Sc5ZrN6 [C2/m] | MACE-MPA-0 (machine-learned potential) (remark: without LO-TO splitting) | maximum zone-center phonon frequency (no LO-TO splitting): 620 cm-1
Mg6Pd2Cu [P-3m1] | PET-MAD-S 1.6 (machine-learned potential) (remark: without LO-TO splitting) | maximum zone-center phonon frequency (no LO-TO splitting): 318 cm-1
La3PAs2 [Immm] | GGA-PBEsol (remark: without LO-TO splitting) | maximum zone-center phonon frequency (no LO-TO splitting): 224 cm-1
HfZr2Se2Te4 [Cm] | rVV10 (remark: without LO-TO splitting) | maximum zone-center phonon frequency (no LO-TO splitting): 215 cm-1
SrCaAu2Ga2 [P-3m1] | PET-MAD-S 1.6 (machine-learned potential) (remark: without LO-TO splitting) | maximum zone-center phonon frequency (no LO-TO splitting): 197 cm-1
LaPd4Ge2 [P42/mnm] | PET-OMat-S (machine-learned potential) (remark: without LO-TO splitting) | maximum zone-center phonon frequency (no LO-TO splitting): 213 cm-1
Sc2TiZn6 [P6/mmm] | PET-OMat-S (machine-learned potential) (remark: without LO-TO splitting) | maximum zone-center phonon frequency (no LO-TO splitting): 239 cm-1
BaIrSbO6 [P312] | GGA-PBEsol (remark: without LO-TO splitting) | maximum zone-center phonon frequency (no LO-TO splitting): 664 cm-1
Ti2MoGe2Si4 [C222] | PET-OMat-S (machine-learned potential) (remark: without LO-TO splitting) | maximum zone-center phonon frequency (no LO-TO splitting): 390 cm-1
SiBiTe3 [R-3] | PET-OMAD-S+D3(BJ) (machine-learned potential) (remark: without LO-TO splitting) | maximum zone-center phonon frequency (no LO-TO splitting): 481 cm-1
Hf2CrIn [P4/mmm] | GGA-PBEsol (remark: without LO-TO splitting) | maximum zone-center phonon frequency (no LO-TO splitting): 206 cm-1
TiSiC2 [P-4m2] | MACE-MPA-0 (machine-learned potential) (remark: without LO-TO splitting) | maximum zone-center phonon frequency (no LO-TO splitting): 634 cm-1
Pd2Sn4Sb [R-3m] | SevenNet-0 (machine-learned potential) (remark: without LO-TO splitting) | maximum zone-center phonon frequency (no LO-TO splitting): 114 cm-1
lithium orthoniobate [Pmn21] | SevenNet-0 (machine-learned potential) (remark: without LO-TO splitting) | maximum zone-center phonon frequency (no LO-TO splitting): 779 cm-1
NaCaP [F-43m] | PET-OMat-S (machine-learned potential) (remark: without LO-TO splitting) | maximum zone-center phonon frequency (no LO-TO splitting): 224 cm-1
Ti3Pd3Ge2Si [P-62m] | SevenNet-l3i5 (machine-learned potential) (remark: without LO-TO splitting) | maximum zone-center phonon frequency (no LO-TO splitting): 346 cm-1